Computed values

When an O atom (bonded to 2 Ga; to 1 In and 2 Ga without the defect; 1.87 Å from the defect) at an O vacancy with one H 4.3 Å away (charge -1; as H on metal; the missing O was bonded to 1 In and 2 Ga; the metals nearest to the vacant site are Ga at 1.6 Å, Ga at 1.7 Å, In at 1.8 Å, Ga at 2.7 Å and Ga at 4.2 Å) in amorphous In-Ga oxide (In:Ga = 1:1) is calculated with DFT-r2SCAN (remark: such values missed their lab check; a learned potential made the glass; metals trap two of the electrons, and in HSE06 such forms are almost never as stable as charge +1), the ¹⁷O NMR quadrupolar coupling parameter C_Q is -4.85 MHz and the EFG tensor asymmetry is 0.70. We ran r2SCAN+rVV10 on the reaction Si-H + H2S → Si-SH + H2 of one molecule with one Si-H bond in hydrogenated amorphous silicon, with 10% H (modelled as H12Si108) (mean over 3 typical bonds) (remark: this method missed its lab check on reaction energies; a learned potential made the glass; some cells of the glass have a lower form) and found that its reaction energy (relative to the gas-phase molecule and pristine glass, by-product in the gas phase, negative if exothermic) is -0.12 eV. We ran r2SCAN on r2SCAN+rVV10 geometries on a surface O atom (bonded to 2 Hf, and to Si of the adsorbate; 0.4 Å below the adsorbate-free surface's top heavy atom) beside intact adsorbed SiF4 on fluorinated monoclinic HfO$_2$(001) surface with 7.6 bridging F atoms per nm² (adsorption density 0.95 nm⁻²) (remark: one of several forms of this termination; the surface is metastable, as it has a lower form; at best metastable, as a reacted form is lower) and found that its initial-state Bader charge of O (no core hole) is -1.43 e and its Bader charge of O with the core hole (hole charge included) is -0.84 e. We ran DFT-PBEsol on nonpolar layered hexagonal AlN with its layers held flat and hafnium substituting for 2.08% of the cations and carbon for 2.08% of the anions (fully relaxed Al$_{47}$HfCN$_{47}$ supercell, one special quasi-random structure) (remark: not checked against measurements) and found that its a is 3.312 Å and its unit-cell parameter c is 4.167 Å. When a Ga atom (bonded to 5 O; to 4 O without the defect; 3.48 Å from the defect) at interstitial H (charge -1; as H on metal; nearest metals Zn at 1.6 Å, In at 1.9 Å, Zn at 2.5 Å, Ga at 3.5 Å and Ga at 3.5 Å) in amorphous-phase InGaZnO$_4$ is calculated with DFT-r2SCAN (remark: not checked against measurements; a learned potential made the glass; usually not the lowest form at this charge; without the cell's charged background, about 0.2 eV higher per unit of positive charge; with the core hole its sign may differ), the initial-state Ga 1s binding energy relative to the average for gallium in the defect-free film is -0.08 eV and the initial-state Ga 1s core-level binding energy shift relative to the same atom in the defect-free structure is -0.13 eV. When diffusion of the Si vacancy along the (103)[010] symmetric tilt grain boundary in C11b WSi2 is calculated with DFT-r2SCAN (remark: not checked against measurements), the migration barrier in the easiest direction minus the bulk's, plus the segregation energy is -0.75 eV. When the ($\mathrm{Mg_{In}}$ + $\mathrm{V_{P}}$) complex in zinc-blende indium(III) phosphide (F-43m) (charge +1, spin 1/2, about C3v symmetry, nucleus: P with 4 In at 2.52 to 2.59 Å, 2.52 Å from the atom with the most spin, mean of 3 alike) is calculated with DFT-HSE06 (remark: this charge is never the stable one; the isotropic part lacks core polarization), the ³¹P HFC A$_{xx}$ (principal value of smallest magnitude) is 5.91 MHz, the middle principal phosphorus-31 HFC value by magnitude is 7.21 MHz and the largest-magnitude eigenvalue of A(³¹P) is 34.7 MHz. When the ($\mathrm{Au_{Si}}$ + $\mathrm{Se_{Si}}$) complex in elemental silicon-I (charge 0, spin 1/2, about Cs symmetry, nucleus: Si with 4 Si at 2.36 to 2.37 Å, 5.9 Å from the atom with the most spin, mean of 2 alike) is calculated with DD-PBE0 on HSE06 geometries (remark: sensitive to the k-mesh; the isotropic part lacks core polarization), the isotropic hyperfine interaction with the ²⁹Si nucleus is -30.8 MHz and the anisotropic part b of the silicon-29 hyperfine interaction (where A∥ = a + 2b) is -4.36 MHz. We ran r2SCAN on HSE06 geometries on the complex formed by a vanadium-on-silicon substitution and hydrogen in an interstitial position in 4H-carborundum (4H polytype, charge +1, spin 1/2, on the quasi-cubic site of Si, about C1 symmetry, nucleus: Si with 4 C at 1.85 to 1.95 Å and 1 V at 2.58 Å, 2.58 Å from the atom with the most spin) (remark: the isotropic part lacks core polarization) and found that its isotropic hyperfine interaction with the ²⁹Si nucleus is -13.4 MHz and its anisotropic part b of the silicon-29 hyperfine interaction (where A∥ = a + 2b) is -0.61 MHz. When Bi adatom on free-standing O-doped 1H-MoTe$_2$ monolayer (one upper-face Te replaced by O) (at its adsorption site for approach from above) is calculated with r2SCAN+rVV10, the q$_{Bader}$(Bi) is 0.17 e, the local magnetic moment on the Bi atom from Hirshfeld partitioning is 2.36 μ_B, the total spin magnetic moment is 3 μ_B and the closest Bi–O distance is 2.94 Å. When interstitial O next to interstitial O in monoclinic ZrO2 (P21/c) (charge +1, at a 3-fold site of O, C1 symmetry, local vibrational mode: the highest of 2, mainly a stretch of O-O) is calculated with HSE06 at r2SCAN's lattice (remark: its lab check passed, but had no case like this), the harmonic vibrational frequency is 1076 cm-1. We ran HISS on interstitial O near the interface of SiO2 on the polar faces of Al0.25Ga0.75N (0.4 Å into the amorphous SiO2 from interface 2, the N face, (000-1), of Al0.25Ga0.75N against SiO2, bonded to 1 N + 1 Si at charge +1, bonded to 1 Al + 1 Ga + 1 Si at charge -2, Fermi level at the VBM of Al0.25Ga0.75N, against O2 molecules) (remark: one site in one model; not converged with the cell's size; not checked against measurements) and found that its formation energy for a defect charge of -2 is 6.82 eV.